Simulation summary

According to r2SCAN with HSE06 band edges, a substitutional Nb impurity at the Mo site (Nb_Mo) in Mg2Mo3O8 [P6_3mc] has an unpaired-electron count n_unp at a net charge of +1 of 0.00, an unpaired-electron count n_unp at a net charge of 0 of 1 and an unpaired-electron count n_unp at a net charge of -1 of 0.00.